G-phase Hf6Ni16Si7: theory against experiment

### Lattice constant a
| source | value | notes |
|---|---|---|
| PBE | 11.4 Å | calculated |
| lab | 11.39 Å | Th6Mn23 type (G phase) |